When the Ge₀.₉Si₀.₁O₁.₇₁N₀.₁₉/gallium nitride insulator-semiconductor interface is calculated with dielectric-dependent PBE0 (remark: a learned potential made the glass), the calculated insulator gap is 6.132 eV.